{"formula": "Hf(NMe2)4 adsorbed on bare diamond(100), with symmetric dimers (2×1)", "case": "adsorbed without dissociation, 0.99/nm²", "xc": "r2SCAN+rVV10", "remark": "partly dissociated, with a bond stretched by over 18%; at best metastable, as a reacted form is lower in r2SCAN+rVV10", "shortest Hf-C bond length between adsorbate and surface [Å]": 2.35, "shortest N-C bond length between adsorbate and surface [Å]": 1.50, "largest change in hafnium-nitrogen bond length on adsorption [Å]": 0.518, "largest change in carbon-nitrogen bond length on adsorption [Å]": 0.029, "largest change in carbon-hydrogen bond length on adsorption [Å]": -0.010}